| Compound | Space group | Case | observed | Functional | Remark | Computed E_gap [eV] |
|---|---|---|---|---|---|---|
| AgYSrSe3 | Cmcm | - | - | HSE06 hybrid DFT | - | 2.22 |
| HfAl2N2 | R-3m | - | - | M06-SX | - | 0.00 |
| GaSc3N4 | I4/mmm | - | - | r2SCAN+SOC | - | 0.94 |
| Al3YO6 | R3 | +0.75% uniaxial strain along [0001] | - | HSE06 hybrid DFT | - | 6.98 |
| Ti3Ta3Ge2Si | P-62m | on the lattice of Zr3Ti3Ge2Si | - | HSE06 hybrid DFT | - | 0.00 |
| MgZn3Zr4Rh4 | I4mm | -0.8% uniaxial strain along [001] | - | HSE12s | - | 0.00 |
| GaAuMg2Se4 | I-42m | at 4 GPa | - | HSE06 hybrid DFT | - | 2.10 |
| Ti3C2 | P-3m1 | - | - | HSE06 hybrid DFT | - | 0.00 |
| CuMn3 | Pm-3m | - | - | HSE06 hybrid DFT | - | 0.00 |
| orthorhombic cesium lead bromide | Pnma | +0.8% uniaxial strain along [001] | - | r2SCAN meta-GGA | - | 3.30 |
| VRbI3 | P63/mmc | on the lattice of CsVI3 | - | B3LYP | - | 3.63 |
| Ga6PAs2Sb3 | P3m1 | - | - | HISS+SOC | doubtful: so small a gap may close between the k-points | 0.09 |
| Zn2BeHgS2Se2 | P2 | +1.5% shear strain between [001] and [010] | - | HSE06 hybrid DFT | - | 2.08 |
| SrLi2SiS4 | I-42m | - | band gap = 3.94 eV (tetragonal) | HSE06 hybrid DFT | - | 3.80 |
| CuNi2Ta | Pmmm | - | - | DFT (PBEsol) | - | 0.00 |
| GaPOS3 | P1 | - | - | r2SCAN meta-GGA | - | 3.36 |